First-principles data

[r2SCAN meta-GGA] monoclinic Be2MgSe3 (Cc): square root of the a-axis mean-square displacement of Se at 298 K = 0.088 Å, RMS atomic displacement (Se, b axis, 298 K) = 0.087 Å, rms vibrational amplitude of selenium in the c direction at 298 K = 0.090 Å